DFT results

[HSE06] rock-salt cadmium sulfide(110), thickness t = 17.2 Å: ionization energy = 5.55 eV; vs experimental value: CdS (phase not stated): ionisation energy 6.7 eV (single crystal, (110) face, 1x1 surface)